Simulation summary

Formula; System; Method; Remark; Result
hydroxylated wurtzite ZnO(0001) surface with 5.6 OH per nm² in bridge sites; "surface Zn atom (bonded to 3 O, and to P of the adsorbate; 1.4 Å below the adsorbate-free surface's top heavy atom) beside intact adsorbed PH3, coverage 0.92 per nm²"; r2SCAN ΔSCF on r2SCAN+rVV10 geometries; "its lab check passed, but had no case like this; the slab has an unscreened polarization field; a bond of the surface opens"; Zn 2p3/2 XPS shift due to final-state effects, measured from the substrate's own peak -0.24 eV
gaseous AsH; name: arsenic monohydride; binary-encounter-Bethe (BEB) theory on Hartree-Fock orbitals with an ωB97M-V threshold; this method missed its lab check; maximum total EI cross section 4.82 Å²
α-cristobalite SiO2(101) surface with 4.9 single silanol groups per nm²; "band of the rock of CH3 bonded to Si (the highest in wavenumber of 3 such; 3 modes per cell) at the reacting site before the step O-SiMe3* + SiH(NMe2)3 → O-SiH(NMe2)2* + SiMe3(NMe2) (earlier: SiMe3(NMe2) binds at O-H and loses NMe2 as HNMe2), 1.6 nm² cell"; DFT-PBEsol; such values missed their lab check in r2SCAN+rVV10; intensity-weighted centroid of the harmonic frequencies 831 cm^-1
the gas-phase protolysis SiI(CH3)2(N(CH3)2) + HI → SiI2(CH3)(N(CH3)2) + CH4; -; CCSD(T)//ωB97X-D3(BJ); -; enthalpy change of the reaction at 298 K -78.0 kJ mol⁻¹
w-aluminum nitride; defect pair of substitutional O on the N site and substitutional C on the N site, charge -1, spin 1/2, about Cs symmetry, nucleus: C with 4 Al at 1.89 to 1.90 Å, part of the defect, 3.57 Å from the atom with the most spin; PBEsol on HSE06 geometries; this charge is never the stable one; local spin population from Voronoi analysis 0.005 electrons
bare 4H-SiC(11-20); C atom (bonded to 2 H, C and S) of intact adsorbed EtSH, coverage 0.93 per nm²; r2SCAN+rVV10; at best metastable, as a reacted form is lower; "internuclear distance of the carbon-hydrogen bond 1.09 Å; bond length d(C-C) 1.51 Å; internuclear distance of the carbon-sulfur bond 1.84 Å; z coordinate relative to the highest non-hydrogen atom of the slab without adsorbate 3.0 Å"
bare monoclinic HfO2(-111); ligand transfer O* + SiF4 → O-SiF3* + F*, which hands F to a top Hf atom (originally bonded to 6 O), 1.31 nm² cell; HSE06-D3(BJ)//r2SCAN+rVV10; "not checked against measurements; a higher saddle may lie on the way; the saddle covers only a later part of the step"; "activation energy from the adsorbed state 0.11 eV; apparent activation barrier relative to the separated reactants -1.89 eV"
wurtzite gallium nitride; defect pair of substitutional Sn on the Ga site and substitutional Mn on the Ga site, net spin 4 μB at charge +1 and 5 μB at charge 0; DFT-HSE06; such values missed their lab check; "luminescence band width at 0 K for capture of an electron by the defect with charge +1 0.49 eV; PL band width W(0 K) for hole capture by the 0 state 0.42 eV"